Simulation summary

(11-20)-oriented trigonal As1 S2 Y3 surface (space group P-3m1, #164), 5.9 Å film by HSE06 → WF 2.84 eV
(110)-oriented tetragonal Ag3 Ru1 Sc4 surface (space group P4/mmm, #123), 9.2 Å film by PBEsol → WF 3.71 eV
TiPd2In (space group P63/mmc), (10-10) surface, 11.4 Å film by HSE06 → WF 4.28 eV
Sc2RuSn (space group P4/mmm), (110) surface, 6.8 Å film by HSE03 → WF 4.00 eV